Simulation summary

4H-SiC (P63mc), Ag on Si's site, 4H polytype, charge 0, spin 3/2, on the hexagonal site of Si, about C3v symmetry, nucleus: Si with 4 C at 1.85 to 1.88 Å, 3.12 Å from the atom with the most spin, mean of 3 alike by PBEsol on HSE06 geometries (remark: the isotropic part lacks core polarization) => isotropic ²⁹Si hyperfine coupling a 2.43 MHz, axial ²⁹Si hyperfine coupling b (A∥ = a + 2b) -0.25 MHz
diamond cubic silicon (Fd-3m), defect pair of an interstitial vanadium atom and substitutional Au, charge +1, spin 1/2, about C2v symmetry, nucleus: Si with 4 Si at 2.36 to 2.37 Å, 4.73 Å from the atom with the most spin, mean of 2 alike by PBEsol on HSE06 geometries (remark: the ground state is unsure; may be spin-contaminated; the isotropic part lacks core polarization) => isotropic ²⁹Si hyperfine coupling a 13.9 MHz, axial ²⁹Si hyperfine coupling b (A∥ = a + 2b) 2.03 MHz